Simulation summary

Task: estimate the DFT (LDA) result for MnCo3Fe2Ni2 (P-4m2) (remark: not the ground state; doubtful).
Answer: bulk modulus 239 GPa